Computed values

Within r2SCAN on HSE06 geometries, a complex of a substitutional Mg impurity at the Zr site and a substitutional C impurity at the O site (Mg_Zr–C_O) in monoclinic O₂Zr in P2₁/c (charge +1, spin 1/2, on the O site with 3 Zr at a mean 2.09 Å, about C1 symmetry, nucleus: Zr with 7 O at 2.10 to 2.20 Å, 3.36 Å from the atom with the most spin) (remark: this charge is never the stable one; the isotropic part lacks core polarization; in a test radical the isotropic part was over 25% off the all-electron value) is found to have an anisotropic component (A∥ − A_iso)/2 of the ⁹¹Zr hyperfine tensor of -1.29 MHz.